Calculated properties

SiO2 on Si0.75Ge0.25(001) strained to Si, Si dangling bond (backed by two Si and one Ge, a centre of the Pb family) with added O near the interface, 0.9 Å into the Si0.75Ge0.25 from interface 1; HISS (remark: one site in one model; the site was built around H, so may be tight; a lower structure may be missing; the passivant also bonds to other atoms; includes a wider rearrangement of the stack; not checked against measurements); dissociation energy for release of a free O atom, defect charge q = +1 in both initial and final states: 7.86 eV; O BE w.r.t. isolated atom (Fermi level at Si0.75Ge0.25 VB maximum, positive = bound): 7.71 eV